First-principles data

compound  symmetry  case  method  remark  γ_surf [J/m^2]
(101̄1) Ni₁₀P₃Zn surface  No. 164  ISPIN = 1  DFT (r2SCAN)  -  1.9
(010) CuGe₄Zr₂ surface  No. 63  -  DFT (r2SCAN)  -  1.4
(110) B₂FeMo₂ surface  No. 127  -  DFT (r2SCAN)  -  3.4
(010) Mn₂NZn surface  No. 63  -  DFT (r2SCAN)  -  1.3
(001) As₂F₁₂Pd surface  No. 2  -  r²SCAN+rVV10  -  0.1
(111) MgPt₇ surface  No. 225  -  DFT (r2SCAN)  -  1.6
crystalline pyrazine (C₄H₄N₂)  -  (101) face  r²SCAN+rVV10  -  0.1
(021) CoGe₃Sc surface  No. 65  ISPIN = 1  DFT (r2SCAN)  -  1.2
Rb2SrCl4  Pbam  (010) surface  DFT (r2SCAN)  -  0.2
(110) Al₂Si₄Ta₃ surface  No. 70  -  DFT (r2SCAN)  -  2.2
(100) As₂O₈Rb₂Th surface  No. 14  -  r²SCAN+rVV10  -  0.6
(210) Cs₃S₃Sb surface  No. 198  -  r²SCAN+rVV10  perhaps lowered by a distortion  0.3
(211) Si₂Th₃ surface  No. 127  -  DFT (r2SCAN)  -  1.4
Na3ScCl6  P21/c  (11-1) surface  DFT (r2SCAN)  -  0.2
(114) Fe₃Pd₁₃ surface  No. 123  -  DFT (r2SCAN)  -  1.6
Ba5Bi2O2  P4/mmm  (210) surface  r²SCAN+rVV10  -  0.6